GeSi2O6 [C222] (-1.5% uniaxial strain along [001]) was studied in rigid-ion Morse (force field), where its strain-induced change in total energy equals 0.898 meV per atom and its axial stress under uniaxial loading (tensile positive) equals -1.254 GPa.
Within PET-OMAD-S (machine-learned potential), a nanosheet of Nb1 O2 (uniaxial strain of -1.6% parallel to the shortest primitive vector) is found to have a strain-induced change in total energy of 2.637 meV per atom and a uniaxial membrane stress (negative in compression) of -2.097 N/m.